Calculated properties

Q: What does SCAN give for AsCMgSc$_{2}$ [P4/mmm, tetragonal] (using the MgSc$_{2}$CSb cell parameters)?
A: The average DOS within approximately ±0.2 eV of the Fermi level is 0.391 states/eV per atom.